Simulation summary

1. HCl on β-Si<sub>3</sub>N<sub>4</sub>(0001) with surface coverages of 6.0 NH<sub>2</sub>/nm² and 6.0 NH/nm², coverage 0.67 per nm², intact: r2SCAN+rVV10 (remark: not checked against measurements; at best metastable, as a reacted form is lower in r2SCAN+rVV10) ΔE<sub>ads</sub> (negative means binding) -0.14 eV
2. loss of Cl⁺ from gas-phase IrO<sub>2</sub>Cl⁺ leaving neutral IrO<sub>2</sub>: ωB97M-V//ωB97X-D3(BJ) (remark: not checked against measurements) dissociation energy (T = 0 K) 5.80 eV
3. Ti-substituted HfO<sub>2</sub> with the tetragonal P42/nmc structure and an Ti cation fraction of 6.25%, clamped to the polar phase's (001) plane at -2% biaxial strain, in its own lowest orientation, one quasi-random Hf30Ti2O64 cell: r2SCAN+rVV10 (remark: the tetragonal cell is distorted, and is tetragonal only on average) average Bader charge of Ti 2.34 e, average Bader charge of Hf 2.73 e, average Bader charge of O -1.35 e
4. halite-type Al<sub>0.67</sub>Sc<sub>0.33</sub>N with boron replacing 12.5% of the host cations, stress-free, one quasi-random Al26Sc16B6N48 cell: r2SCAN+rVV10 (remark: the same calculation in HSE06 missed its lab check) calculated bandgap energy (counting any defect levels) 2.1 eV
5. gas-phase ligand exchange MoH2Cp2 + Al(CH3)2Cl → MoHCp2Cl + AlH(CH3)2: transition-state theory with Eckart tunneling on PW6B95-D3(BJ)//ωB97X-D3(BJ) (remark: not checked against measurements) log10 of the high-pressure-limit rate constant (cm³ molecule⁻¹ s⁻¹) at 100 °C -27.2, log10 of the high-pressure-limit rate constant (cm³ molecule⁻¹ s⁻¹) at 200 °C -24.8, log10 of the high-pressure-limit rate constant (cm³ molecule⁻¹ s⁻¹) at 300 °C -23.1, log10 of the high-pressure-limit rate constant (cm³ molecule⁻¹ s⁻¹) at 400 °C -22.0
6. CsCl-type ZrRu, r2SCAN structure: HSE06 + Boltzmann transport with a constant mean free path (remark: not checked against measurements) [ρ(B) − ρ(0)]/ρ(0) (orbital, B ⊥ J, mean of three axes, Bλ = 100 T nm) 0.71 %, [ρ(B) − ρ(0)]/ρ(0) (orbital, B ⊥ J, mean of three axes, Bλ = 1000 T nm) 38 %, ordinary (orbital) longitudinal magnetoresistance averaged over three axes at a field–mean-free-path product of 100 T nm 0.047 %, ordinary (orbital) longitudinal magnetoresistance averaged over three axes at a field–mean-free-path product of 1000 T nm 0.91 %
7. wurtzite-type AlN with gadolinium substituted on 8.33% of the cation sites, (0001) film at -3% biaxial strain, one quasi-random Al44Gd4N48 cell: DFT (r2SCAN) (remark: the same calculation in r2SCAN+rVV10 missed its lab check) thickness coupling coefficient kt² 2.8 %
8. zincite (zinc oxide), V<sub>Zn</sub>-Si<sub>Zn</sub> pair, in its lowest form at each charge: HSEsol (remark: not checked against measurements) relaxation volume in charge state 0 -2.7 Å3, slope of the defect formation energy versus biaxial strain in the (001) plane (tensile positive) for charge state 0 -2 meV/%, rate of change of the formation energy with uniaxial-stress tensile strain along [100], q = 0, lowest value over orientations -18 meV/%, maximum ∂E<sub>form</sub>/∂ε over orientations, uniaxial tension along [100] with lateral relaxation, charge state 0 14 meV/%
9. t-phase Hf<sub>0.5</sub>Zr<sub>0.5</sub>O<sub>2</sub> (P42/nmc) with 18.8% Bi (cation-site basis) and 4.69% compensating O vacancies (O-site basis), stress-free, one quasi-random Hf13Zr13Bi6O61 cell: DFT (PBEsol) (remark: the same calculation in r2SCAN+rVV10 missed its lab check; the tetragonal cell is distorted, and is tetragonal only on average) energy relative to the polar orthorhombic Pca2_1 phase -23.7 meV per formula unit
10. NbPS (Immm), r2SCAN structure, axes a < b < c: PBEsol + Boltzmann transport with a constant relaxation time (remark: the same calculation in r2SCAN missed its lab check on Hall coefficients for a constant mean free path; so anisotropic that a polycrystal's value can lie far from the mean) ordinary low-field Hall coefficient R<sub>H</sub> for B ∥ a at 295 K (negative for electrons) -0.212 ×10⁻¹⁰ m³/C, ordinary low-field Hall coefficient R<sub>H</sub> for B ∥ b at 295 K (negative for electrons) -10.8 ×10⁻¹⁰ m³/C, 295 K low-field ordinary Hall coefficient (B along c, electrons negative, holes positive) -3.35 ×10⁻¹⁰ m³/C, directionally averaged low-field Hall coefficient R<sub>0</sub> at T = 295 K -4.79 ×10⁻¹⁰ m³/C
11. TiN(111), with a full layer of O in the places of the next N, and H on one O in three, carrying the product of O-H* + MoO2Cl2 → O-MoO2Cl* + HCl, H2 adsorbed, 0.93 nm² cell: r2SCAN+rVV10 (remark: includes a surface proton's move) change in the cell's dipole moment on adsorption (positive if its positive end points outward) 0.14 e Å, work-function shift on adsorption -0.28 eV, zero-point energy (ZPE) contribution to the adsorption energy 0.07 eV, entropy of adsorption in the harmonic approximation at 250 °C and 1 bar -96 J/(mol K)
12. an isolated pair of neutral O and Mg atoms, lowest electronic state found, spin-unrestricted: scalar-relativistic r2SCAN (remark: spin-contaminated, so the true ground state's may differ) net unpaired electron count at an internuclear distance of 0.125 Å 0.00, net unpaired electron count at an internuclear distance of 1 Å 0.00, net unpaired electron count at an internuclear distance of 1.1 Å 0.00, net unpaired electron count at an internuclear distance of 1.2 Å 0.00, net unpaired electron count at an internuclear distance of 1.3 Å 0.00, net unpaired electron count at an internuclear distance of 1.4 Å 0.00
13. 2H-aluminum nitride, Ti<sub>Al</sub> center, neutral, 1 unpaired electron, averaged over directions: r2SCAN + T-matrix and Boltzmann transport (remark: this method missed its lab check; leaves out scattering by the defect's spin or reorientation) lattice thermal conductivity κ<sub>L</sub> (300 K, 1e17 defects/cm³) 344 W m⁻¹ K⁻¹, phonon thermal conductivity at 300 K and a defect density of 1 × 10¹⁸ cm⁻³ 335 W m⁻¹ K⁻¹, 300 K lattice thermal conductivity at a defect density of 1E19 cm-3 286 W m⁻¹ K⁻¹, lattice contribution to the thermal conductivity at 300 K with 1 × 10²⁰ defects per cm³ 164 W m⁻¹ K⁻¹, 300 K lattice thermal conductivity at a defect density of 1E21 cm-3 59.8 W m⁻¹ K⁻¹
14. Al-terminated P6322 Al5W(10-10) with a flat, clean surface, primitive surface cell: DFT (r2SCAN) outermost interlayer spacing change (+ expansion, − contraction) -5.9 %
15. monoclinic (P21/c) ZrO2 with La on 6.25% of the cation sites, Ce on 3.12% of the cation sites and compensating vacancies on 1.56% of the O sites, stress-free, one quasi-random Zr29La2CeO63 cell: DFT (r2SCAN) (remark: not checked against measurements) calculated bandgap energy (counting any defect levels) 2.1 eV
16. free-standing (110) slab of tetragonal (P42/nmc) HfO<sub>2</sub> with 8 cation layers, indexed on a 3.6 × 3.6 × 5.2 Å cell, with 2 × (O replaced by 2 F) on each face per 26 Å² cell: one-shot HSE06 on r2SCAN+rVV10 orbitals and geometries (remark: not checked against measurements; it may have no barrier to the lower form; only metastable; the k-mesh can miss a band edge) E<sub>vac</sub> − E<sub>VBM</sub> at the surface with the higher E<sub>vac</sub> 8.73 eV, depth of the valence band maximum below the lower of the two surface vacuum levels 8.70 eV, electron affinity χ on the side with the higher vacuum level 2.45 eV, E<sub>vac</sub> − E<sub>CBM</sub> on the side where the vacuum level is lower 2.42 eV, calculated bandgap energy (counting any surface states) 6.3 eV
17. wurtzite gallium nitride (P6<sub>3</sub>mc, hexagonal), Cu<sub>Ga</sub> center, charge +1, spin 3/2, about C3v symmetry, nucleus: Ga with 4 N at 1.93 to 1.98 Å, 3.2 Å from the atom with the most spin, mean of 3 alike: r2SCAN on HSE06 geometries (remark: the isotropic part lacks core polarization; in a test radical the isotropic part was over 25% off the all-electron value) isotropic hyperfine parameter a(⁶⁹Ga) -22.0 MHz, axial hyperfine coupling constant b of ⁶⁹Ga (with A∥ = a + 2b) 1.13 MHz
18. amorphous In-Ga-Zn-O (In:Ga:Zn = 1:1:4), In atom (neighbours O at 2.09, 2.11, 2.24, 2.34 and 2.49 Å; nearest metal Zn at 2.94 Å; 1.93 Å from the defect) with the most spin in its sphere at an O vacancy (charge +1; the missing O was bonded to 1 In, 1 Ga and 1 Zn; nearest metals In at 1.9 Å, Zn at 2.2 Å, Ga at 2.8 Å, Zn at 3.1 Å and Zn at 3.3 Å): HSE06 on r2SCAN geometries (remark: a learned potential made the glass; it may ionize in a larger cell; this form is never the stable one in HSE06) integrated s spin density within the atom's PAW sphere 0.155 electrons, on-site p spin magnetisation within the PAW radius 0.055 electrons, d component of the site-projected spin magnetisation (PAW sphere) 0.006 electrons
19. Si* + MoF<sub>5</sub>* → SiF* + MoF<sub>4</sub>* on Si-terminated tetragonal MoSi<sub>2</sub>(112): optB88-vdW//rev-vdW-DF2 (remark: this method puts whole depositions too far uphill; the surface itself rearranges) ΔE of reaction with adsorbates at infinite separation -0.29 eV
20. diamond cubic silicon (Fd-3m, cubic), Sn<sub>Si</sub>-C<sub>Si</sub> pair, charge 0, atom: Sn with 1 C at 2.28 Å and 3 Si at 2.57 Å, part of the defect: HSE06 ΔSCF on r2SCAN geometries (remark: such values missed their lab check, which had only other elements; one k-point can split like atoms by about 0.3 eV) Sn 3d core-level shift with respect to Sn_Si in the 0 charge state 0.43 eV
21. an O vacancy near the interface of La-doped HfO2/SiO2 on Si(001), 0.2 Å into the amorphous HfO2 from interface 2, the first interface of SiO2 with HfO2, total charge 0, reaction: the O vacancy + H2 → 2 H on its cations: RPBE (remark: one path at one site in one model; the bonds that change differ from those named; not checked against measurements) relative energy of the initial state (zero: separated neutral site and H<sub>2</sub> gas molecule) 0.95 eV, relative energy of the transition state (zero: separated neutral site and H<sub>2</sub> gas molecule) 1.26 eV, final-state energy, E<sub>FS</sub>, with the bare neutral site and H<sub>2</sub> in the gas phase as the energy zero 0.72 eV
22. amorphous In-Ga-Zn-O (In:Ga:Zn = 2:1:1), O atom (bonded to 1 In and 3 Zn; 3.08 Å from the defect) at interstitial H (charge +1; as a hydroxyl; nearest metals Zn at 2.4 Å, Ga at 2.5 Å, In at 2.6 Å, In at 2.7 Å and In at 2.7 Å): DFT (r2SCAN) (remark: such values missed their lab check; a learned potential made the glass) C_Q (e²qQ/h) of ¹⁷O -2.80 MHz, EFG asymmetry parameter η 0.68
23. perovskite SrTiO<sub>3</sub>:Ba (4 Ba_Sr per 8 f.u.), one quasi-random cell, (001) film clamped to the lattice of SrVO3, space group P42mc, pseudocubic axes a ≤ b: DFT-LDA (remark: not checked against measurements; for one orientation of the dopants) length of lattice vector a 3.776 Å, b 3.776 Å, lattice parameter c 4.104 Å, formula unit volume V<sub>fu</sub> 58.52 Å3, mean interoctahedral B–X–B bond angle 169.2 °
24. aqueous HF + HCl etch step that breaks the Si-Ge bond of the SiGe model cluster Si(GeH<sub>3</sub>)(OH)<sub>2</sub>-GeH<sub>3</sub>, 3 further explicit waters, etchant at 1 mol/L, its parts already together, associative path: ωB97M-V/C-PCM//B3LYP-D4 (remark: this method missed its lab check; the change with temperature is unreliable; ωB97M-V's barriers for Ge and SiGe are far above those from measured etch rates) log10 of the reaction rate per bond in 1/s from the Eyring equation at 80 °C with the preassociated etchant complex at 1 M -0.9
25. *AlFI<sub>3</sub> → *AlI<sub>3</sub> + *F on the Al/Rh-terminated RhAl(110) facet: harmonic transition-state theory on RPBE//rev-vdW-DF2 (remark: an adsorbate has partly split; only an estimate, as no saddle converged; further bonds break past the saddle) log10 of the forward rate constant in s⁻¹ at 200 °C -0.9, log10 of the forward rate constant in s⁻¹ at 300 °C 1.5, log10 of the forward rate constant in s⁻¹ at 400 °C 3.2
26. ZrO2 (P42/nmc), In on Zr's site: DFT (r2SCAN) nearest-neighbor In-O distance (charge state -1) 2.11 Å, indium displacement from the lattice site in the -1 charge state 0.01 Å
27. amorphous In-Ga oxide (In:Ga = 1:2), O atom (bonded to 1 In and 2 Ga; 3.20 Å from the defect) at interstitial H (charge -1; as a hydroxyl; nearest metals In at 2.4 Å, In at 2.7 Å, In at 2.7 Å, In at 2.8 Å and In at 3.0 Å): DFT (r2SCAN) (remark: such values missed their lab check; a learned potential made the glass; it may ionize in a larger cell; metals trap two of the electrons, and in HSE06 such forms are almost never as stable as charge +1; includes a lasting rearrangement of the glass) C_Q (e²qQ/h) of ¹⁷O 4.62 MHz, EFG asymmetry parameter η 0.74
28. dried non-crystalline SiO<sub>2</sub> with strained, surface-exposed Si and free OH at an areal density of 1.4 nm⁻², C atom (in C9H24N3Zr; bonded to 3 H and N; C-N 1.45 Å) of reacted Zr(NEtMe)4 (split into C9H24N3Zr (on O and Si) and C3H8N (on Si)), coverage 0.69 per nm²: r2SCAN on r2SCAN+rVV10 geometries (remark: one small patch, and a learned potential made the glass; the surface is metastable, as it has a lower form; other products may be lower) ground-state Bader charge of C 0.38 e, q<sub>Bader</sub>(C) with the core hole (hole charge included) -0.73 e, core-hole-induced increase in the adsorbate's Bader electron count (overestimates CT) 0.11
29. one H substituting for O in amorphous InGaZnO<sub>4</sub>, charge 0, with H bonded to Ga at 1.61 Å, Zn at 2.16 Å, In at 2.26 Å, and 2.42 Å from the nearest O: DFT (r2SCAN) (remark: a learned potential made the glass) Q<sub>B</sub>(H) -0.48 e
30. 4H-silicon carbide, Fe<sub>i</sub> center: r2SCAN with HSE06 band edges (remark: a lower state may be missing; such peaks were too low in GaN) vertical emission energy for radiative hole capture by the 0 state 1.23 eV
31. Al(CH3)2ClF adsorbed on Al-terminated Al3Ti(110): r2SCAN+rVV10//rev-vdW-DF2 (remark: the same calculation in rev-vdW-DF2 missed its lab check) formation energy E<sub>f</sub> with respect to solid aluminum and gaseous CH<sub>4</sub>, HCl, HF and H<sub>2</sub> -3.07 eV
32. OH-terminated a-WO<sub>3</sub> (4.1 OH/nm²) as a model for tungsten native oxide, reaction C3H9OSi* + H2 → C3H10OSi + H* at a full inhibitor layer of (dimethylamino)trimethylsilane (bound by SiMe3(NMe2) + H* → SiC3H9* + C2H7N; 2.7 per nm²), 1.46 nm² cell, gas at 10 Pa: transition-state theory on HSE06-D3(BJ)//r2SCAN+rVV10 (remark: r2SCAN+rVV10 missed its lab check on layers' densities and losses; one patch of a glass that a learned potential made; with estimated vibrations) log10 of the rate constant from the adsorbed state in s⁻¹ at 250 °C -12.4